crystal, system, method, minimum S-Ti distance [Å], minimum S-Si distance [Å], Q_Bader of solute S [e], normal expansion relative to the clean grain boundary [Å]
S substituting for Ti at the (113) twin boundary in C54 TiSi2, "2.79 solute atoms per nm², with a the shortest axis and c the longest", r²SCAN, 2.41, 2.43, -1.03, 0.05